DFT results

Compound	Functional	Remark	E_th (thermochemical, 0 K) [eV]
gas-phase dissociative ionization e⁻ + SiMe2Br → SiMe2 + Br⁺ + 2 e⁻	ωB97M-V//ωB97X-D3(BJ)	not checked against measurements	14.64
dissociative electron attachment to gas-phase YHCl2 yielding YHCl⁻ + Cl	ωB97M-V//ωB97X-D3(BJ)	not checked against measurements	4.26